LAK gives W2MoSiGe5 (C2) (remark: doubtful: it includes the strain energy of another functional's geometry) an E$_{mix}$ (ref. W$_2$MoSi$_6$ and W$_2$MoGe$_6$, both C222) of 18.97 meV atom⁻¹.